Computed values

| crystal | symmetry | case | method | remark | result |
|---|---|---|---|---|---|
| AgAs2Ga3Se2 | P-4m2 | (110) biaxial strain, ε = +2.4% | CAM-B3LYP | - | theoretical band gap 3.04 eV |
| Fe4S4Ti | I4/m | - | r2SCAN | doubtful | formation enthalpy -0.60 eV atom⁻¹ |